{"formula": "W-Pd compound WPd3", "sg": "No. 139", "xc": "r2SCAN-L", "mean density of states in a window of roughly ±0.2 eV centred on EF [states/eV per atom]": 0.665, "mean Fermi speed [10⁵ m/s]": 3.927}
{"formula": "Mn-Au-Zn compound MnAu2Zn", "case": "film, in (110) orientation,, around 9 angstroms thick, outermost gold swapped out for platinum", "xc": "HSE06", "mean density of states in a window of roughly ±0.2 eV centred on EF [states/eV per atom]": 0.311, "DOS spin polarization near EF [%]": -1.29, "largest local magnetic moment (spin contribution) [μ_B]": 4.545}
{"formula": "Sc-Zr-In compound ScZrIn", "sg": "No. 194", "case": "(10-10) facet, slab thickness = 13.0 Å", "xc": "PBEsol", "remark": "doubtful: the cells may differ in a second way, such as a distortion that only some of them made, so their differences needn't come from the stated change", "mean density of states in a window of roughly ±0.2 eV centred on EF [states/eV per atom]": 1.332}
{"formula": "MgZnO2", "sg": "P4/nmm", "xc": "HSE06", "lattice parameter along the a axis [Å]": 2.999, "unit-cell edge length c [Å]": 8.477, "ρ [g/cm^3]": 5.300, "mean NN distance [Å]": 2.104, "minimum nearest-neighbour distance [Å]": 2.098}